First-principles data

Formula, Symmetry, System, Functional, Remark, Result, experiment
Co₈WNbTa₂, #115, -, r2SCAN, -, refractive index at 589 nm 2.647; refractive index at 193 nm 1.330, -
PbSnSeTe, #129, -0.75% biaxial strain in the (001) plane, rev-vdW-DF2, doubtful, refractive index at 589 nm 4.697; extinction coefficient at 589 nm 4.409, -
Zn2Hg2SSe3, P-421m, -, PBEsol, doubtful: two programs disagree under PBEsol, refractive index at 589 nm 3.131, -
Ta2TiWCo8, P-4m2, -, PBEsol, -, refractive index at 589 nm 2.780; refractive index at 193 nm 1.198, -
NiFe₃N₄, #215, -, r2SCAN, doubtful: two programs disagree under PBEsol, refractive index at 589 nm 2.659; extinction coefficient at 193 nm 1.593, -
Au₂In₃P₅, #123, -, r2SCAN, doubtful, refractive index at 589 nm 2.498; extinction coefficient at 193 nm 2.203, -
V₇Si, #139, -, PBEsol, -, refractive index at 589 nm 3.605; refractive index at 193 nm 1.094, -
Nb, Im-3m, +1.6% biaxial strain in the (110) plane, PBEsol, doubtful: two programs disagree under PBEsol, refractive index at 589 nm 2.926, unstrained Nb (Im-3m): refractive index = 2.36 (at 751 nm)
V2ReAl, P42/mmc, -, r2SCAN, doubtful: two programs disagree under PBEsol, refractive index at 589 nm 4.201; extinction coefficient at 589 nm 3.552; extinction coefficient at 193 nm 2.205, -
V₄BaO₆, #123, -, PBEsol, -, refractive index at 589 nm 2.325; refractive index at 193 nm 1.882; extinction coefficient at 193 nm 1.118, -
SnFe₄Ti₃, #123, -, r2SCAN, doubtful: two programs disagree under PBEsol, refractive index at 589 nm 4.979; extinction coefficient at 589 nm 3.105; extinction coefficient at 193 nm 2.354, -
zinc-blende mercury(II) oxide, -, -, PBEsol, doubtful, refractive index at 589 nm 2.368; extinction coefficient at 589 nm 1.036; refractive index at 193 nm 1.974, HgO (Pnma): refractive index = 2.5 (293 K)
ordered Nb₂W₂.₅Mo₀.₅, #123, -, r2SCAN, doubtful: two programs disagree under PBEsol, refractive index at 589 nm 3.181; extinction coefficient at 589 nm 3.433, -
MoZr₂Ge₂Si₄, #5, at 6 GPa, r2SCAN, doubtful: two programs disagree under PBEsol, refractive index at 589 nm 4.321, -
InRu₂Ti₂, #127, -, PBEsol, doubtful: two programs disagree under PBEsol, refractive index at 589 nm 3.337, -
Hf₂CN, #12, at 4.5 GPa, PBEsol, -, refractive index at 589 nm 1.210; refractive index at 193 nm 2.488, -
Rb2Al2PbSn, P4mm, on the lattice of Rb2In2PbSn, PBEsol, -, refractive index at 589 nm 2.610; refractive index at 193 nm 0.274; extinction coefficient at 193 nm 1.312, -
W₃TiS₆Se₂, #166, -, r2SCAN, -, refractive index at 589 nm 1.868; refractive index at 193 nm 1.964, -
PbGe₂Si₅, #25, at 4 GPa, r²SCAN+rVV10, "doubtful: the k-mesh, or the interpolation on it, may be too coarse", refractive index at 589 nm 4.692, -